N12 run on XA-type Mn2CoGa, (110)-oriented surface, film 6.0 angstroms in thickness (remark: doubtful) finished: electron work function = 4.4 eV